Computed values

| crystal | space group | case | observed | method | calculated Eg^dir [eV] |
|---|---|---|---|---|---|
| Li₂Na₂SSe | P4mm, tetragonal | - | - | RS-DDH | 4.328 |
| T-NbYO₄ | - | (001) plane strained biaxially by +2.4% | unstrained NbYO4 (C2/c): optical gap 4.1 eV (absorbance spectrum) | HSE06 | 5.495 |